Simulation summary

Crystal & Space group & Functional & Result \\
\hline
FeCu2Zn8 & C2/m & r2SCAN meta-GGA & (ρλ)_max (worst transport axis) 24.5 ×10⁻¹⁶ Ω m² \\
Y$_6$CoPt$_2$ & P2$_1$/c, No. 14 & r2SCAN meta-GGA & Y 4d projected DOS at the Fermi level (states/eV per Y atom) 0.87; Co 3d projected DOS at the Fermi level (states/eV per Co atom) 0.34; Pt 5d projected DOS at the Fermi level (states/eV per Pt atom) 0.11 \\
CeZr$_2$F$_{11}$ & Ibam, No. 72 & r2SCAN+U & V$_{zz}$ at the Zr nucleus -6.20 ×10²¹ V/m²; asymmetry parameter η of the Zr EFG tensor 0.30; magnitude of the Zr quadrupole coupling constant 26.4 MHz; max. NQR freq. (Zr) 7.78 MHz \\
BaLuAgTeS$_2$ & P2$_1$/m, No. 11 & r2SCAN+rVV10 & energy above the hull (EAH) 33 meV/atom; cohesive energy 4.89 eV atom⁻¹; ρ 6.53 g/cc; DFT+SOC formation energy -1.778 eV atom⁻¹ \\
C$_{34}$H$_{18}$O$_{20}$Sr$_5$ & P$\bar{1}$, No. 2 & r2SCAN+rVV10 & dE_g/dP -43.0 meV/GPa; theoretical volume deformation potential of the band gap a$_V$ 0.99 eV; theoretical a$_V$ (lowest direct gap) 1.09 eV; bulk modulus B 22.9 GPa \\
Ca$_2$ScNbO$_6$ & C2/m, No. 12 & r2SCAN meta-GGA & elastic constant C$_{44}$ 93.6 GPa; elastic constant C$_{55}$ 101 GPa; elastic constant C$_{66}$ 79.7 GPa; elastic constant C$_{15}$ -0.4 GPa; elastic constant C$_{25}$ -17.2 GPa; elastic constant C$_{35}$ -21.8 GPa \\
LiCa$_2$PuTe$_4$ & P2/m, No. 10 & r2SCAN+rVV10 & [101]-direction electron mass 3.2 m_e \\
TlSrBr$_2$Cl & Cmcm, No. 63 & r2SCAN+rVV10 & density-of-states mass of conduction electrons 0.58 m_e; effective density of states in the conduction band at 300 K 1.1e+19 per cm³; energy separation to the next conduction band 0.88 eV; hole mass 1.6 m_e; density of states effective mass of holes 1.4 m_e; effective density of states in the valence band at 300 K 4.2e+19 per cm³ \\